First-principles data

Crystal  Case  Method  Remark  Harmonic wavenumber [cm-1]
Q³ α-cristobalite SiO2(101) surface (4.9 SiOH nm⁻²)  band of the Si-O stretch of O bonded to Hf and Si (mixed with the Hf-O stretch of O bonded to Hf and Si; one mode per cell) at the reacting site before the step Hf-O-H* + Zr(NMe2)4 → Hf-O-Zr(NMe2)3* + HNMe2 (earlier: HfCl4 binds at O-H and loses Cl as HCl, then H2O replaces the grafted group's Cl with OH, releasing HCl (three times)), 1.6 nm² per periodic cell  GGA-PBEsol  such values missed their lab check in r2SCAN+rVV10  1036